| formula | case | functional | remark | position of the +4/+3 defect level above the bixbyite In₂O₃ valence band maximum [eV] | position of the +3/+2 defect level above the bixbyite In₂O₃ valence band maximum [eV] |
|---|---|---|---|---|---|
| N_O + H near the a-Al₂O₃/bixbyite-In₂O₃(001) interface | 2.5 Å into the bixbyite In2O3 from interface 1 | TASK | one site in one model; a metastable level in HSE06; the passivant doesn't stay bonded at the defect; the same calculation in HSE06 missed its lab check | 0.84 | 0.68 |